{"formula": "Si5C3", "case": "two-dimensional (2D) nanosheet", "xc": "GGA-PBE", "remark": "doubtful: the cell and its end members may not have kept one structure", "mixing energy relative to isostructural C and Si sheets [meV/atom]": 260.9}